When AgFeO2 (space group C2/c, #15) (T = 600 K) is calculated with r²SCAN+U, the frequency at 50% cumulative lattice thermal conductivity for 100 nm grains is 110 cm-1 and the frequency at 90% cumulative lattice thermal conductivity for 100 nm grains is 275 cm-1.

When p-type carriers in BaSr2AsN (space group P4/mmm, #123) is calculated with r²SCAN with spin–orbit coupling (remark: The undoped crystal's own electrons and holes change the coefficient by 10 μV/K or more up to 10¹⁹ per cm³ at 300 K, up to 10²⁰ at 600 K and up to 10²⁰ at 900 K, and the second set's often at heavier doping and lower temperature too. Those values, of which some even have their sign reversed, hang on the gap, and on giving electrons and holes the same relaxation time. r2SCAN usually makes a gap too narrow. HSE06 gives these bands a gap of 0.50 eV), the absolute Seebeck coefficient S(T = 900 K) at doping level N = 1e+18 cm⁻³ is -36 uV/K, the absolute Seebeck coefficient S(T = 900 K) at doping level N = 1e+19 cm⁻³ is -8 uV/K, the absolute Seebeck coefficient S(T = 900 K) at doping level N = 1e+20 cm⁻³ is 168 uV/K and the absolute Seebeck coefficient S(T = 900 K) at doping level N = 1e+21 cm⁻³ is 116 uV/K.